DFT-r2SCAN run on IrScLiSb(110) in #216, thickness t = 11.3 Å finished: work function φ = 2.56 eV
DFT (LDA) run on Ga5AgMg4 in #123 (remark: doubtful) finished: average DOS within approximately ±0.2 eV of the Fermi level = 0.318 states/eV per atom
DFT-r2SCAN run on SnAuSb in #198 finished: unit-cell edge length a = 6.687 Å
DFT-PBEsol run on rutile GeO2 in P42/mnm, Ir substituting for Ge, 1 in 16 finished: net spin magnetisation per cell = 1 μB, highest spin moment of any atom = 0.486 μB
PET-OMat-S (machine-learned potential) run on PdMo2V3(110) in #123, thickness t = 8.7 Å finished: E_surf = 2.27 J m⁻²
DFT-r2SCAN run on Rh4YSi2 in #136 finished: unit-cell edge length a = 7.593 Å, cell parameter along the c axis = 3.734 Å
TASK run on IrB(100) in #63, thickness t = 8.1 Å finished: average DOS within approximately ±0.2 eV of the Fermi level = 0.262 states/eV per atom
r²SCAN+D3(BJ)-ATM run on La2AsTe in #166, neutral hydrogen at an interstitial site (H_i), 28-atom supercell finished: average DOS within approximately ±0.4 eV of the Fermi level = 0.368 states/eV per atom
DFT-r2SCAN run on Lu2Si2O7(010) in #14, thickness t = 15.9 Å finished: E_surf = 1.22 J m⁻²
DFT (LDA) run on L12 InPt3 in #221, substitutional molybdenum on the indium site (Mo_In), sublattice concentration 1/8 finished: average DOS within approximately ±0.4 eV of the Fermi level = 0.611 states/eV per atom
N12 run on Sr2PtZn in P21/m, (100) surface, 5.8 Å film finished: work function φ = 2.70 eV
DFT-HSE06 run on PbMg2S3, film with its surfaces parallel to the (11-20) planes, ~8 Å thick, indexed on the ordered crystal's axes, outermost Pb replaced by Sn finished: VBM depth below vacuum = 5.47 eV
MS0 run on AgCaF4 in #15, neutral fluorine interstitial (F_i), 24-atom cell, chemical potentials of the pure elements (remark: doubtful: it includes the strain energy of another functional's geometry) finished: E_form = -1.26 eV
r²SCAN+D3(BJ) run on Ga4In2PSb5 in #156, substitutional tin on the antimony site (Sn_Sb) (site 1 of 5), sublattice concentration 1/20 (remark: doubtful: the moment doesn't fit the electron count, so bands are partly filled on this k-mesh) finished: net spin magnetisation per cell = 0.778 μB, highest spin moment of any atom = 0.098 μB
DFT-PBEsol run on ZnPt4Sc2Si3 in #115, neutral platinum interstitial (Pt_i), 30-atom supercell finished: average DOS within approximately ±0.4 eV of the Fermi level = 0.558 states/eV per atom
DFT-r2SCAN run on Pd6SeS in Amm2 finished: calculated band gap = 0.00 eV
DFT-r2SCAN run on L12 Rh3Ta, substitutional molybdenum on the rhodium site (Mo_Rh), sublattice concentration 1/24 finished: energy of substitution = 1.25 eV
optB86b-vdW run on SnSiGe2(010) in #26, H-terminated 14.2 Å slab finished: electron affinity = 4.04 eV
DFT-r2SCAN run on Al6Cu3Mn(11-20) in #156, thickness t = 6.1 Å finished: work function φ = 4.56 eV
DFT-HSE06 run on beta-MoSi2 finished: median ħω of optical transitions = 3.968 eV
MACE-MPA-0 (machine-learned potential) run on PtSnSSe3 in #156, neutral missing tin atom (v_Sn), 24-atom cell, chemical potentials of the pure elements (remark: doubtful: it includes the strain energy of another functional's geometry) finished: E_form = 3.80 eV
HLE16 run on In2KClBr2(110) in #139, thickness t = 9.6 Å finished: VBM depth below vacuum = 5.73 eV
DFT-HSE06 run on HgCuO2(010) in #12, thickness t = 7.5 Å (remark: doubtful) finished: electron affinity = 5.08 eV
DFT-r2SCAN run on In2AuNi(11-20) in #164, thickness t = 6.2 Å (remark: doubtful) finished: average DOS within approximately ±0.2 eV of the Fermi level = 0.489 states/eV per atom